Calculated properties

Formula	Symmetry	Case	Method	Remark	Formation energy E_f [eV]
ordered Al0.75Ga0.25P	P-43m	neutral V_Al defect, 32-atom cell, from the pure elements	PW91	doubtful: it includes the strain energy of another functional's geometry	5.04
Fe2Ni	I4/mmm	neutral V_Ni defect, under -0.5% of biaxial strain in the (001) plane, 27-atom cell, Fe-rich	LDA	-	2.26
Hf3Ti2Ga3	P63/mcm	neutral V_Ti defect, 32-atom cell, from the pure elements	SevenNet-0 (machine-learned potential)	-	1.79
ordered CoGe0.25Si0.75	R3	neutral H_i defect, 32-atom cell, from the pure elements	PBEsol	-	0.57